First-principles data

- Cd2SnSiP4 [I-4]: r²SCAN mean electron effective mass 0.14 m_e
- Ti4Nb3MoN4 [I4mm]: GGA-PBEsol (remark: doubtful: the cell and its end members may not have kept one structure) energy of mixing from TiMoN and TiNbN in the P4/nmm structure 63.99 meV/atom